Simulation summary

TiCrSb (Pnma), on the lattice of ZrCrSb
functional: HSE06
remark: doubtful
maximum spin magnetic moment on a single atom: 3.678 μB